substitutional F at the Si site 3.8 Å below the Co/Si-terminated CoSi2(110) surface; rev-vdW-DF2 (remark: this method missed its lab check on pure metals); incorporation energy of F in place of Si (F supplied by gaseous HF minus ½ H2, displaced atom going to crystalline Si): 2.82 eV
Pt substituting for one Si atom at a depth of 4.4 Å in Si-terminated C54 TiSi2(111), axes chosen so that a < b < c; RPBE on rescaled rev-vdW-DF2 geometries (remark: the same calculation in rev-vdW-DF2 missed its lab check on pure metals; the clean surface is partly reconstructed); energy to replace one silicon atom with platinum using the elemental solids as reservoirs: 0.22 eV
Ta at an Ti site in a-Ti42Si8N50, site-averaged; DFT-r2SCAN (remark: not checked against measurements; a learned potential made the glass); E_sub with μ_Ta and μ_Ti set to the bulk elements: 1.25 eV
single P-for-Ta substitution 4.0 Å under the terminating Al plane of Al3Ta(110), P shifts off the site during geometry optimization; BEEF-vdW on rescaled rev-vdW-DF2 geometries (remark: the same calculation in rev-vdW-DF2 missed its lab check on pure metals); formation energy of substitutional P at the Ta site relative to PH3(g) − 3/2 H2(g) and Ta(s): 1.98 eV
substitutional Ti at a site 2.2 Å below the Ta(110) surface; rev-vdW-DF2 (remark: this method missed its lab check on pure metals); energy to replace one tantalum atom with titanium using the elemental solids as reservoirs: 0.10 eV; energy change on moving the impurity to this site from an equivalent site 4.6 Å below the surface: -0.05 eV
Ag in place of one Ir atom in the top plane of the stepped Ir(211) surface; rev-vdW-DF2 (remark: this method missed its lab check on pure metals); energy to replace one iridium atom with silver using the elemental solids as reservoirs: -0.46 eV; energy change on moving the impurity to this site from an equivalent site 4.6 Å below the surface: -2.01 eV
Pt in place of one Si atom in the top plane of the Si-terminated hexagonal MoSi2(10-11) surface; BEEF-vdW on rescaled rev-vdW-DF2 geometries (remark: the same calculation in rev-vdW-DF2 missed its lab check on pure metals); energy to replace one silicon atom with platinum using the elemental solids as reservoirs: 0.39 eV; energy change on moving the impurity to this site from an equivalent site 4.5 Å below the surface: -1.03 eV
Al on Ru's site in amorphous Ru50Ti50, mean over sites; PBEsol on r2SCAN geometries (remark: not checked against measurements; a learned potential made the glass); E_sub with μ_Al and μ_Ru set to the bulk elements: -0.43 eV
substitutional S at the Ni site 2.1 Å below the Al/Ni-terminated NiAl(110) surface; BEEF-vdW on rescaled rev-vdW-DF2 geometries (remark: the same calculation in rev-vdW-DF2 missed its lab check on pure metals); E_sub (S vs. H2S(g) − H2(g), Ni vs. FM solid Ni): 2.11 eV; energy change on moving the impurity to this site from an equivalent site 4.2 Å below the surface: -0.54 eV
F in place of one Ti atom 1.3 Å below the Al-terminated Al3Ti(110) surface, F relaxes off the site; BEEF-vdW on rescaled rev-vdW-DF2 geometries (remark: the same calculation in rev-vdW-DF2 missed its lab check on pure metals; metastable, as the impurity lies lower away from the site); incorporation energy of F in place of Ti (F supplied by gaseous HF minus ½ H2, displaced atom going to crystalline Ti): 1.02 eV; energy change on moving the impurity to this site from an equivalent site 4.0 Å below the surface: -0.79 eV
Si/Ti-terminated Ti5Si3(0001) with one outermost Si atom replaced by As; rev-vdW-DF2 (remark: this method missed its lab check on pure metals); formation energy of substitutional As at the Si site relative to AsH3(g) − 3/2 H2(g) and Si(s): -2.08 eV; energy change on moving the impurity to this site from an equivalent site 5.1 Å below the surface: -0.81 eV
Zn in place of one Rh atom 3.3 Å below the Si-terminated MnP-type RhSi(011) surface, axes b < a < c; RPBE on rescaled rev-vdW-DF2 geometries (remark: the same calculation in rev-vdW-DF2 missed its lab check on pure metals); energy to replace one rhodium atom with zinc using the elemental solids as reservoirs: 1.85 eV
As in place of one Co atom 2.1 Å below the Al/Co-terminated CoAl(110) surface; RPBE on rescaled rev-vdW-DF2 geometries (remark: the same calculation in rev-vdW-DF2 missed its lab check on pure metals; metastable, as a structure with a displaced host atom lies over 1 eV lower); substitution energy ΔE_sub (As source: AsH3 gas minus 3/2 H2, Co sink: bulk ferromagnetic Co): 1.56 eV; energy change on moving the impurity to this site from an equivalent site 4.1 Å below the surface: -1.00 eV
single Sb-for-Co substitution 0.9 Å under the mixed Co–Si termination of CoSi(100), Sb shifts off the site during geometry optimization; RPBE on rescaled rev-vdW-DF2 geometries (remark: the same calculation in rev-vdW-DF2 missed its lab check on pure metals; the clean slab may be magnetic); substitution energy ΔE_sub (Sb source: SbH3 gas minus 3/2 H2, Co sink: bulk ferromagnetic Co): -0.75 eV
Si in place of one W atom 5.1 Å below the Si-terminated tetragonal WSi2(112) surface; BEEF-vdW on rescaled rev-vdW-DF2 geometries (remark: the same calculation in rev-vdW-DF2 missed its lab check on pure metals); energy to replace one tungsten atom with silicon using the elemental solids as reservoirs: 3.62 eV
Ni in place of one Si atom 2.5 Å below the Ni/Si-terminated NiSi(111) surface, crystal axes b, a, c in order of increasing length; rev-vdW-DF2 (remark: this method missed its lab check on pure metals; a whole plane shifted sideways, so it may depend on the slab's size; metastable, as a structure with a displaced host atom lies lower); substitutional formation energy referenced to ferromagnetic solid Ni and to solid Si: 1.41 eV; energy change on moving the impurity to this site from an equivalent site 4.9 Å below the surface: -0.04 eV
ferromagnetic Co(0001) with one Co atom at a depth of 1.9 Å replaced by Ti; r2SCAN+rVV10 on rescaled rev-vdW-DF2 geometries (remark: the same calculation in rev-vdW-DF2 missed its lab check on pure metals); Ti_Co defect formation energy (μ_Ti from solid Ti, μ_Co from ferromagnetic bulk Co): -0.31 eV; energy change on moving the impurity to this site from an equivalent site 4.0 Å below the surface: -0.05 eV
Ir at an Ni site in a-Ni60Nb40, site-averaged; RPBE on r2SCAN geometries (remark: not checked against measurements; a learned potential made the glass; only 2 sites gave a value); E_sub with μ_Ir and μ_Ni set to the bulk elements: -0.42 eV
single S-for-Ru substitution 1.3 Å under the terminating Al plane of RuAl(100); rev-vdW-DF2 (remark: this method missed its lab check on pure metals; metastable, as the impurity lies over 1 eV lower away from the site); substitution energy of S for Ru (S referenced to gas-phase H2S minus H2, Ru to solid Ru): 1.57 eV; energy change on moving the impurity to this site from an equivalent site 4.3 Å below the surface: 0.27 eV
Al at an Ta site in a-Ta50C25N25, site-averaged; DFT-r2SCAN (remark: not checked against measurements; a learned potential made the glass); E_sub with μ_Al and μ_Ta set to the bulk elements: 1.02 eV
S in place of one Mo atom 2.3 Å below the stepped Mo(321) surface; r2SCAN+rVV10 on rescaled rev-vdW-DF2 geometries (remark: the same calculation in rev-vdW-DF2 missed its lab check on pure metals); substitution energy of S for Mo (S referenced to gas-phase H2S minus H2, Mo to solid Mo): 1.10 eV; energy change on moving the impurity to this site from an equivalent site 4.0 Å below the surface: -0.44 eV
W in place of one Rh atom 2.2 Å below the stepped Rh(211) surface; rev-vdW-DF2 (remark: this method missed its lab check on pure metals); energy to replace one rhodium atom with tungsten using the elemental solids as reservoirs: -1.30 eV; energy change on moving the impurity to this site from an equivalent site 4.5 Å below the surface: -0.38 eV
one silicon atom incorporated at the niobium lattice site 0.7 Å below the NbSi2 (10-12) surface terminated by silicon; BEEF-vdW on rescaled rev-vdW-DF2 geometries (remark: the same calculation in rev-vdW-DF2 missed its lab check on pure metals; metastable, as a structure with a displaced host atom lies lower); energy to replace one niobium atom with silicon using the elemental solids as reservoirs: 2.51 eV; energy change on moving the impurity to this site from an equivalent site 4.1 Å below the surface: -1.59 eV
single Sb-for-Zr substitution 1.1 Å under the terminating Si plane of ZrSi2(021), axes c < a < b, Sb relaxes off the site; rev-vdW-DF2 (remark: this method missed its lab check on pure metals); formation energy of substitutional Sb at the Zr site relative to SbH3(g) − 3/2 H2(g) and Zr(s): 1.43 eV
Ni in place of one Cu atom in the top plane of the Cu(100) surface; r2SCAN+rVV10 on rescaled rev-vdW-DF2 geometries (remark: the same calculation in rev-vdW-DF2 missed its lab check on pure metals; run without spin, though it may be magnetic); substitutional formation energy referenced to ferromagnetic solid Ni and to solid Cu: 0.43 eV; energy change on moving the impurity to this site from an equivalent site 5.4 Å below the surface: 0.39 eV
δ-Ni2Si(100) slab with one atom of its terminating Ni plane replaced by W, crystal axes b, a, c in order of increasing length; RPBE on rescaled rev-vdW-DF2 geometries (remark: the same calculation in rev-vdW-DF2 missed its lab check on pure metals; the clean slab may be magnetic; run without spin, though it may be magnetic); W_Ni defect formation energy (μ_W from solid W, μ_Ni from ferromagnetic bulk Ni): 2.50 eV
Mo substituting for one Ru atom 3.9 Å beneath the stepped Ru(10-15) surface; r2SCAN+rVV10 on rescaled rev-vdW-DF2 geometries (remark: the same calculation in rev-vdW-DF2 missed its lab check on pure metals); energy to replace one ruthenium atom with molybdenum using the elemental solids as reservoirs: -0.34 eV
single In-for-Si substitution in the terminating Si plane of NiSi2(111); BEEF-vdW on rescaled rev-vdW-DF2 geometries (remark: the same calculation in rev-vdW-DF2 missed its lab check on pure metals); formation energy of substitutional In at the Si site relative to InH3(g) − 3/2 H2(g) and Si(s): -2.21 eV; energy change on moving the impurity to this site from an equivalent site 4.6 Å below the surface: -1.16 eV
single F-for-Ir substitution 3.5 Å under the terminating Si plane of IrSi(011), lattice constants ordered b < a < c, fluorine displaced from the site upon relaxation; rev-vdW-DF2 (remark: this method missed its lab check on pure metals); incorporation energy of F in place of Ir (F supplied by gaseous HF minus ½ H2, displaced atom going to crystalline Ir): 2.31 eV
Ge in place of one W atom in the top plane of the W(100) surface; RPBE on rescaled rev-vdW-DF2 geometries (remark: the same calculation in rev-vdW-DF2 missed its lab check on pure metals); energy to replace one tungsten atom with germanium using the elemental solids as reservoirs: -1.56 eV; energy change on moving the impurity to this site from an equivalent site 4.6 Å below the surface: -3.11 eV
substitutional Mg at a site 2.3 Å below the Pt(111) surface; r2SCAN+rVV10 on rescaled rev-vdW-DF2 geometries (remark: the same calculation in rev-vdW-DF2 missed its lab check on pure metals); energy to replace one platinum atom with magnesium using the elemental solids as reservoirs: -2.92 eV; energy change on moving the impurity to this site from an equivalent site 4.6 Å below the surface: -0.24 eV
single C-for-Ta substitution 0.8 Å under the terminating Si plane of TaSi2(10-12), C shifts off the site during geometry optimization; rev-vdW-DF2 (remark: this method missed its lab check on pure metals; metastable, as a structure with a displaced host atom lies over 1 eV lower); C-on-Ta formation energy E_form (chemical potentials: gas-phase CH4 − 2 H2 for C, elemental solid for Ta): 5.01 eV